First-principles data

| Compound | Space group | Case | Method | Remark | Result |
|---|---|---|---|---|---|
| near-interfacial oxygen vacancy in the Al<sub>2</sub>O<sub>3</sub>/Si(001) system | - | 5.4 Å into the amorphous Al2O3 from interface 1, the upper (001) face of Si against Al2O3, at a site bonded to 4 Al | HSE06 | one site in one model | total spin moment in charge state +2 0.00 Bohr magnetons; d(Al–Al), shortest across the vacancy in the +2 charge state 3.14 Å |
| fluorinated monoclinic HfO2(-111), with 18.3 F per nm² | - | surface Hf atom (bonded to 3 O and 5 F, and to N of the adsorbate; 1.6 Å below the adsorbate-free surface's top heavy atom) beside intact adsorbed Hf(NMe2)4, coverage 0.76 per nm² | r2SCAN ΔSCF on r2SCAN+rVV10 geometries | its lab check passed, but had no case like this; the surface is metastable, as it has a lower form; a bond of the surface opens; less sure for a transition metal in a compound | Hf 4f7/2 core-level shift with respect to the substrate line 1.30 eV; initial-state Hf 4f7/2 chemical shift referenced to the substrate signal 1.36 eV; Hf 4f7/2 final-state shift vs. the substrate line -0.06 eV |
| glassy InGaZnO<sub>4</sub> | - | O atom (bonded to 1 In, 1 Ga and 2 Zn; 2.87 Å from the defect) at an O vacancy (charge 0; the missing O was bonded to 1 In, 1 Ga and 2 Zn; nearest metals Ga at 1.5 Å, Zn at 1.7 Å, In at 2.3 Å, Zn at 2.6 Å and Zn at 3.3 Å) | LAK on r2SCAN geometries | such values missed their lab check; a learned potential made the glass | electric quadrupole coupling constant C_Q of the O-17 nucleus 1.26 MHz |
| CH<sub>2</sub>CH(CH<sub>2</sub>)O* + O* -> CH<sub>2</sub>CH(CH)O* + OH* on Mo (321) | - | - | RPBE//rev-vdW-DF2 | not checked against measurements | ΔE<sub>r</sub> (each adsorbed species calculated separately) 0.80 eV |
| wurtzite Al0.75Sc0.25N with As on 4.17% of the anion sites | - | stress-free, one quasi-random Al36Sc12N46As2 cell, single domain | HSE06 | the same calculation in r2SCAN+rVV10 missed its lab check | piezo coefficient d33 11.2 pm/V; piezo coefficient d31 -4.2 pm/V; piezo coefficient d15 -2.5 pm/V; d33,f (clamped film, along c) 7.51 pm/V |
| decomposition of adsorbed Al(CH<sub>3</sub>CH(CH<sub>2</sub>)CH<sub>3</sub>)F<sub>2</sub> to adsorbed AlF<sub>2</sub> and CH<sub>3</sub>CH(CH<sub>2</sub>)CH<sub>3</sub> on aluminum-terminated Al<sub>3</sub>Ti(110) | - | - | r2SCAN+rVV10//rev-vdW-DF2 | this method puts whole depositions too far uphill | ΔE<sub>r</sub> (each adsorbed species calculated separately) 0.64 eV |
| wurtzite AlN containing 8.33 at.% yttrium relative to total cations | - | (0001) film at -2% biaxial strain, one quasi-random Al44Y4N48 cell | LDA | the same calculation in r2SCAN+rVV10 missed its lab check | k_t² 6.0 % |
| an interstitial O2 molecule in amorphous Ga-Zn oxide (Ga:Zn = 2:1) | - | charge 0, as a triplet O2 molecule, with O bonded to Zn at 2.34 Å, and O bonded to no metal | r²SCAN | a learned potential made the glass | O–O bond length 1.208 Å; highest harmonic LVM wavenumber of the defect in a rigid host 1557 cm-1; average Bader charge of those O atoms -0.06 e |
| the gas-phase reaction SnMe3(hfac) → SnMe3 + hfac | - | hfac: hexafluoroacetylacetonato | PBE0-D3(BJ) | not checked against measurements | ΔH<sub>diss</sub>(298 K) of the bond 345.4 kJ/mol; ΔS<sub>rxn</sub> at 298 K and 1 bar 194 J/(mol K) |
| wurtzite AlN with B on 8.33% of the cation sites, with the dopants filling whole columns along c | - | stress-free, Al44B4N48 cell | HSE06 | not checked against measurements | a-axis lattice parameter 3.062 Å; cell parameter c 4.892 Å |
| gaseous AsO2F⁺ | - | doublet, cation of: fluorodioxoarsenic | ωB97X-D3(BJ) | - | highest oxygen atomic spin population (Hirshfeld) 0.93; integrated spin density on the F atom (Hirshfeld partitioning) 0.01 |
| ScF<sub>3</sub> (bulk) | Pm-3m | etch reaction ScF3(s) + 2 HBr(g) → ScFBr2(g) + 2 HF(g) | r2SCAN+rVV10 | - | ΔE<sub>overall</sub> per atom removed 3.92 eV |